First-principles data

[HSE06] YAl3N4 (Cm), Ba on Al's site, an ordered alloy, on the 2a site with 4 N neighbours at a mean 1.96 Å (remark: the carriers may be the host's own; a charge may not be stable; a further charge may be stable; not checked against measurements): highest stable charge = 1 e